First-principles data

When the (1 0 0) facet of AsNb (space group I4₁md) (3.5 Å film) is calculated with rev-vdW-DF2, the electron work function is 5.03 eV.

We ran PBEsol on the (010) surface of Ru2PtNi (space group Cm) (6.6 Å film) and found that its electron work function is 4.81 eV.

We ran LDA on the (101̄0) facet of C₃Hf₂Ti (space group P3̄m1) (5.5 Å film) and found that its electron work function is 4.04 eV.

We ran PBEsol on the (0 0 1) facet of Ge₂W (space group I4/mmm) (16.4 Å film) and found that its electron work function is 4.56 eV.

We ran PBEsol on the (1 1 0) facet of Heusler MnNi₂Sn (8.4 Å film) and found that its electron work function is 4.52 eV.

We ran PBEsol on the (001) surface of MgCuAl2 (space group Cmcm) (7.0 Å film) and found that its electron work function is 3.98 eV.

When the (1 0 0) facet of NbS₂ (space group P4₂/mnm) (15.0 Å film) is calculated with PBEsol, the electron work function is 5.50 eV.

We ran PBE on the (101̄0) facet of CTa (space group P6₃mc) (14.7 Å film) and found that its electron work function is 4.73 eV. As measured, CTa (Fm-3m) has a work function of 3.7 eV (approximate, in vacuum).